r2SCAN predicts that MgHf3Re2 (space group P4/mmm) has a density of 13.50 g/cm³, an energy above competing phases of -11 meV/atom, a cohesive energy of 6.24 eV/atom and a states at Fermi level of 0.52 per eV per atom. r2SCAN, at 300 K with vibrations gives NaRhGeO4 (space group P-6) a volume at 300 K with vibrations by r2SCAN of 10.23 Å³ per atom. r2SCAN gives Na3Cr4O8 (space group C2/m) a density of 4.18 g/cm³, an energy above competing phases of 15 meV/atom, a cohesive energy of 4.93 eV/atom and a states at Fermi level of 0.26 per eV per atom. r2SCAN gives Li2HfO3 (space group C2/c) a volume of 9.9 Å³ per atom. a learned potential, which relaxed it where DFT didn't gives Ba2ZrTi2O8 (space group P4bm) a volume, as a learned potential alone relaxes it of 17.02 Å³ per atom, a formation energy, as a learned potential alone relaxes it of -3.340 eV per atom and an energy above rivals, as a learned potential alone relaxes it of 185 meV per atom. r2SCAN predicts that ilmenite-type NaMnCl3 has a magnetisation μ0M in r2SCAN of 0.00 T. r2SCAN predicts that Mg2BeN2 (space group Ibam) has a theoretical band gap of 3.84 eV. PBE gives Ni2Be2B3 (space group C2/c) a volume of 7.6 Å³ per atom.